Simulation summary

Calculations on holes in Ca₄Al₂Si₂O₁₁ (C2) with r2SCAN + spin-orbit coupling yield a Seebeck coefficient at 900 K (doping 1e+18 per cm³) of 848 μV/K, a Seebeck coefficient at 900 K (doping 1e+19 per cm³) of 650 μV/K, a Seebeck coefficient at 900 K (doping 1e+20 per cm³) of 451 μV/K and a Seebeck coefficient at 900 K (doping 1e+21 per cm³) of 250 μV/K.
With HSE06 + spin-orbit coupling, we obtain for holes in BaCuP (P6₃/mmc) a Seebeck coefficient at 900 K (doping 1e+18 per cm³) of 13 μV/K, a Seebeck coefficient at 900 K (doping 1e+19 per cm³) of 24 μV/K, a Seebeck coefficient at 900 K (doping 1e+20 per cm³) of 96 μV/K and a Seebeck coefficient at 900 K (doping 1e+21 per cm³) of 69 μV/K.
With HSE06 + spin-orbit coupling, we obtain for electrons in L12 ZrPt₃ a Seebeck coefficient at 900 K (doping 1e+18 per cm³) of -11 μV/K, a Seebeck coefficient at 900 K (doping 1e+19 per cm³) of -11 μV/K, a Seebeck coefficient at 900 K (doping 1e+20 per cm³) of -13 μV/K and a Seebeck coefficient at 900 K (doping 1e+21 per cm³) of -30 μV/K.
Calculations on electrons in Cu₂CdGeSeS₃ (Cm) with r2SCAN + spin-orbit coupling (remark: The undoped crystal's own electrons and holes change the coefficient by 10 μV/K or more up to 10¹⁸ per cm³ at 900 K, and the second set's often at heavier doping and lower temperature too. Those values hang on the gap, and on giving electrons and holes the same relaxation time. r2SCAN usually makes a gap too narrow. HSE06 gives these bands a gap of 1.40 eV) yield a Seebeck coefficient at 900 K (doping 1e+18 per cm³) of -267 μV/K, a Seebeck coefficient at 900 K (doping 1e+19 per cm³) of -211 μV/K and a Seebeck coefficient at 900 K (doping 1e+20 per cm³) of -109 μV/K.